Computed values

Calculations on Ba4Hf3S10 [I4/mmm, no. 139] with HSE06 yield a calculated band gap of 1.5 eV.

Calculations on Ta3Hg [Pm-3n] with HSE06 yield a calculated band gap of 0.0 eV.

With GW (G₀W₀@r²SCAN), we obtain for Al2PbZrO6 [R3] a calculated band gap of 5.1 eV.

Calculations on TaTi2SiC4 [P3m1, no. 156] with PBEsol yield a calculated band gap of 0.0 eV.

Calculations on NiPt [P2/m, no. 10] (+3% uniaxial deformation along [001]) with HISS yield a calculated band gap of 0.0 eV. When unstrained Pt0.5Ni0.5 (alloy, disordered fcc, Fm-3m) is measured, the band gap is 0 eV (a metal, no gap).

Calculations on CaPb2Br6 [R-3m, no. 166] with r²SCAN0 yield a calculated band gap of 4.5 eV.

With GW (G₀W₀@HSE06), we obtain for ordered In0.75Ga0.25P0.75As0.25 [Amm2, no. 38] a calculated band gap of 1.2 eV.

With HSE06, we obtain for lead thiosilicate (Pb2SiS4) [Ama2, no. 40] a calculated band gap of 2.5 eV.